First-principles data

InGaS₃ [P6₁], carriers: holes by HSE06 without spin-orbit coupling, at 300 K → non-SOC HSE06 hole DOS mass 6.91 m₀